Simulation summary

* Ta3Mn2Fe2As in P4mm, no. 99: r²SCAN net magnetization 0.23 Bohr magnetons per atom
* KTiF3 in I4/mcm: r²SCAN+rVV10 formation energy from the elements -3.15 eV/atom
* ThAuSi in P63/mmc, no. 194: r²SCAN calculated E_g 0.00 eV
* Cs2Al2S3Br2 in P-43m, no. 215: PBE net magnetization 0.00 Bohr magnetons per atom
* RbLiSb2O6 in R-3, no. 148: r²SCAN+rVV10 crystallographic density D_x 4.95 g/cm3, decomposition energy (negative if stable) 65 meV per atom, atomization energy per atom 4.30 eV/atom
* RbTlBr2 in Amm2, no. 38: r²SCAN+rVV10 bulk elastic modulus 19 GPa
* Ba3In2S5Cl2 in Amm2, no. 38: r²SCAN atomic volume 29.0 A^3/atom
* InGaTe2 in P63mc, no. 186: DD-r²SCANH with spin-orbit coupling E_g^dir − E_g (DD-r2SCANH) 0.05 eV
* Os2TiGa in Fm-3m: r²SCAN bulk elastic modulus 267 GPa
* PbScO2F in Cmcm, no. 63: HSE06 calculated E_g 3.49 eV
* CsU2Se6 in Immm, no. 71: PBE crystallographic density D_x 6.76 g/cm3, atomization energy per atom 4.31 eV/atom, DOS at the Fermi level 1.22 per eV per atom
* TaCI in Pmmn, no. 59: r²SCAN+rVV10 crystallographic density D_x 7.77 g/cm3, decomposition energy (negative if stable) 238 meV per atom, atomization energy per atom 6.19 eV/atom, DOS at the Fermi level 0.01 per eV per atom